First-principles data

ferroelectric LiNbO3, Sc_Nb center
functional: DD-RSH-CAM
remark: this charge state isn't settled
distance from the Sc atom to its nearest neighbour, O (charge +4): 1.91 Å
displacement of the Sc atom from the lattice site (charge +4): 0.57 Å
distance from the Sc atom to its nearest neighbour, O (charge +2): 1.94 Å
displacement of the Sc atom from the lattice site (charge +2): 0.63 Å
distance from the Sc atom to its nearest neighbour, O (charge +1): 1.94 Å
displacement of the Sc atom from the lattice site (charge +1): 0.57 Å